1. CaZnP (C2/m), (110) surface, 3.7 Å film: HSEsol E_vac − E_CBM 3.15 eV
2. Ba3GeO (Pnma), (100) surface, 3.8 Å film: DFT-PBEsol E_vac − E_CBM 2.15 eV
3. Al2In3AsSb4 (C2, no. 5), (100) surface plane, 9.9 Å thick film: HISS E_vac − E_CBM 3.86 eV
4. ordered SnS1.6Se0.4 (C2/m, no. 12), 2D slab, number of layers: 1: HSE06+D3(BJ) E_vac − E_CBM 4.99 eV
5. rhenium ditelluride (ReTe2), neutral vacant tellurium site (site 1 of 4) in a sheet, 36 atoms/cell: DFT-PBEsol (remark: doubtful) E_vac − E_CBM 4.00 eV
6. GaAl3P2Sb2 (Cm), (010) surface, 10.3 Å film: AM05 E_vac − E_CBM 4.18 eV
7. Rb4BeP2, (11-20) film, about 9 Å thick (on the ordered crystal's own axes): DFT-PBEsol E_vac − E_CBM 2.22 eV
8. Cd2BeO3 (Cmc21, no. 36), (110) surface plane, 10.0 Å thick film: SG4 E_vac − E_CBM 4.75 eV